First-principles data

Q: What does PBEsol on HSE06 geometries give for a complex of a hafnium-for-silicon substitution and a fluorine-for-oxygen substitution in alpha-quartz silicon(IV) oxide [P3221] (charge 0, spin 1/2, about C1 symmetry, nucleus: F with 1 Hf at 1.99 Å and 1 Si at 2.18 Å, part of the defect, 2.18 Å from the atom with the most spin) (remark: this charge is never the stable one; in a test radical the isotropic part was over 25% off the all-electron value)?
A: The isotropic ¹⁹F hyperfine coupling a is 455 MHz and the axial ¹⁹F hyperfine coupling b (A∥ = a + 2b) is 200 MHz.

Task: estimate the r2SCAN+rVV10 result for CO/WC(0001) (W-terminated, clean) (1.14 intact molecules per nm²) (remark: this method missed its lab check).
Answer: adsorption energy (negative if bound) -2.00 eV

Q: What does harmonic transition-state theory on r2SCAN+rVV10//rev-vdW-DF2 give for the reaction Ru(C2H5)Cp(CO)2* → Ru(C2H4)Cp(CO)2* + H* on Ru(0001) precovered with 7.5 CO per nm² (1.59 nm² cell) (remark: the same calculation in rev-vdW-DF2 missed its lab check on clean surfaces' barriers; may be too fast, as any rise to the separated fragments isn't counted)?
A: The log10 of the forward rate constant in s⁻¹ (200 °C) is 4.0, the log10 of the forward rate constant in s⁻¹ (300 °C) is 5.6, the log10 of the forward rate constant in s⁻¹ (400 °C) is 6.7 and the log10 of the reaction probability per collision from the gas (300 °C, if the layer doesn't block it) is 0.0.

Q: What does RPBE on r2SCAN geometries give for Sb on Al's site in Ru2Al3 [I4/mmm] (the lowest of the inequivalent sites, rich limits set by the pure elements or spontaneous vacancies, ignoring other compounds) (remark: not checked against measurements)?
A: The solution energy (Ru-rich, Sb from bulk Sb) is 0.17 eV and the solution energy (Al-rich, Sb from bulk Sb) is 1.29 eV.